Simulation summary

LAK on r2SCAN geometries gives a Ga atom (bonded to 4 O at 1.81 to 1.90 Å) in amorphous In-Ga-O with In:Ga = 1:5 (defect-free, quenched sample 4) (remark: such values missed their lab check; a learned potential made the glass) a quadrupole coupling C_Q of ⁷¹Ga of 16.7 MHz.
LAK on r2SCAN geometries predicts that a Ga atom (bonded to 4 O at 1.80 to 1.93 Å) in amorphous In-Ga-O with In:Ga = 1:2 (defect-free, quenched sample 4) (remark: such values missed their lab check; a learned potential made the glass) has a quadrupole coupling C_Q of ⁷¹Ga of -23.4 MHz.
LAK on r2SCAN geometries gives a Ga atom (bonded to 6 O at 1.92 to 2.12 Å) in amorphous Ga2O3 (defect-free, quenched sample 7) (remark: such values missed their lab check; a learned potential made the glass) a quadrupole coupling C_Q of ⁷¹Ga of -17.9 MHz.
HSE06 on r2SCAN geometries predicts that a Ga atom (neighbours O at 1.83, 1.83, 1.85 and 1.88 Å; nearest metal Ga at 2.88 Å; 1.93 Å from the defect) at an O vacancy (charge +2; the missing O was bonded to 2 Ga and 1 Zn; nearest metals Ga at 1.9 Å, Ga at 2.2 Å, Zn at 2.5 Å, Ga at 3.4 Å and Ga at 3.5 Å) in amorphous Ga-Zn-O with Ga:Zn = 2:1 (remark: such values missed their lab check; a learned potential made the glass; the sign means little, as η is near 1) has a quadrupole coupling C_Q of ⁷¹Ga of -24.1 MHz and a field-gradient asymmetry η of 0.88.
HSE06 on r2SCAN geometries predicts that a Ga atom (bonded to 4 O; 3.51 Å from the defect) at an O vacancy (charge 0; the missing O was bonded to 3 Ga; nearest metals Ga at 1.4 Å, Ga at 1.6 Å, Ga at 2.0 Å, Ga at 2.8 Å and Zn at 3.1 Å) in amorphous Ga-Zn-O with Ga:Zn = 5:1 (remark: such values missed their lab check; a learned potential made the glass) has a quadrupole coupling C_Q of ⁷¹Ga of 18.1 MHz.
r2SCAN with semicore states predicts that a Ga atom (bonded to 4 O at 1.84 to 1.87 Å) (the higher in coupling of 2 such) in a-InGaZnO (In:Ga:Zn = 2:3:1) (defect-free, quenched sample 5) (remark: such values missed their lab check; a learned potential made the glass) has a quadrupole coupling C_Q of ⁷¹Ga of -5.2 MHz.
LAK on r2SCAN geometries predicts that a Ga atom (bonded to 4 O; 3.30 Å from the defect) at interstitial H (charge -1; as a hydroxyl; nearest metals Ga at 2.4 Å, In at 2.4 Å, Ga at 2.5 Å, Zn at 2.6 Å and Ga at 2.7 Å) in a-InGaZnO (In:Ga:Zn = 1:4:1) (remark: such values missed their lab check; a learned potential made the glass; metals trap two of the electrons, and in HSE06 such forms are almost never as stable as charge +1; the sign means little, as η is near 1) has a quadrupole coupling C_Q of ⁷¹Ga of -14.0 MHz.
HSE06 on r2SCAN geometries gives a Ga atom (bonded to 5 O; 3.06 Å from the defect) at an O vacancy with one H 2.7 Å away (charge -1; as H on metal; the missing O was bonded to 1 In, 1 Ga and 1 Zn; the metals nearest to the vacant site are In at 1.3 Å, Ga at 1.6 Å, Zn at 2.7 Å, In at 3.1 Å and Ga at 3.4 Å) in amorphous InGaZnO4 quenched at 270 K/ps (remark: such values missed their lab check; a learned potential made the glass; metals trap two of the electrons, and in HSE06 such forms are almost never as stable as charge +1) a quadrupole coupling C_Q of ⁷¹Ga of -14.6 MHz.
LAK on r2SCAN geometries predicts that a Ga atom (bonded to 5 O; 3.98 Å from the defect) at an O vacancy (charge +2; the missing O was bonded to 4 Zn; nearest metals Zn at 2.3 Å, Zn at 2.5 Å, Zn at 2.7 Å, Zn at 2.7 Å and Ga at 3.3 Å) in amorphous Ga-Zn oxide (Ga:Zn = 1:1) (remark: such values missed their lab check; a learned potential made the glass) has a quadrupole coupling C_Q of ⁷¹Ga of 12.7 MHz.
LAK on r2SCAN geometries predicts that a Ga atom (bonded to 5 O at 1.84 to 2.16 Å) in amorphous In-Ga-O with In:Ga = 2:1 (defect-free, quenched sample 6) (remark: such values missed their lab check; a learned potential made the glass) has a quadrupole coupling C_Q of ⁷¹Ga of 17.5 MHz.
LAK on r2SCAN geometries gives a Ga atom (bonded to 4 O; 3.35 Å from the defect) at an O vacancy holding one H (charge -1; as H on metal; the missing O was bonded to 1 Ga and 3 Zn; nearest metals Ga at 1.7 Å, Zn at 1.9 Å, Zn at 2.1 Å, Zn at 2.3 Å and Ga at 3.5 Å) in amorphous Ga-Zn-O with Ga:Zn = 1:2 (remark: such values missed their lab check; a learned potential made the glass; metals trap two of the electrons, and in HSE06 such forms are almost never as stable as charge +1) a quadrupole coupling C_Q of ⁷¹Ga of 11.1 MHz.